Q: What does DFT (PBE) give for MgAl2ZrO6 [R32, No. 155]?
A: The electron band mass is 0.66 m₀.

Q: What does WC give for CsCu3S2 [P-3m1, No. 164] (-4.5% uniaxial deformation along [1-100]) (remark: doubtful)?
A: The electron band mass is 0.47 m₀.

Q: What does r2SCAN meta-GGA give for Pb2HgCl6 [I4/mmm, No. 139]?
A: The electron band mass is 0.43 m₀.

Q: What does DFT (PBEsol) give for SrPbSe2 [R-3m, No. 166]?
A: The electron band mass is 0.20 m₀.

Task: estimate the DFT (PBE) result for GaVO4 [Cmmm, No. 65].
Answer: electron band mass 0.73 m₀

Q: What does optB88-vdW give for ZrPtS2Se2 [P2/m, No. 10]?
A: The electron band mass is 0.41 m₀.

Q: What does GFN1-xTB (tight binding) give for SnSi4C5 [I-4m2, No. 119] ((100) biaxial strain, ε = +0.75%)?
A: The electron band mass is 0.45 m₀.

Q: What does DFT (PBEsol) give for Y2InGaO6 [P-6m2] (+2% uniaxial strain along [11-20], other dimensions held)?
A: The electron band mass is 0.37 m₀.

Task: estimate the optB86b-vdW result for BaSrTi2O6 [Cm, No. 8] (+3% shear, axes [100] and [010]).
Answer: electron band mass 0.65 m₀

Q: What does DFT-LDA give for a freestanding sheet of Sb2Ge3O9 (+1.5% in-plane uniaxial strain perpendicular to the shortest lattice vector)?
A: The electron band mass is 5.40 m₀.

Q: What does r²SCAN+D3(BJ) give for PHF2 [P212121] (-1% biaxial strain in the (001) plane) (remark: doubtful)?
A: The electron band mass is 0.75 m₀.

Task: estimate the r2SCAN meta-GGA result for SrPbTi2O6 [P4mm, No. 99] (remark: doubtful).
Answer: electron band mass 0.69 m₀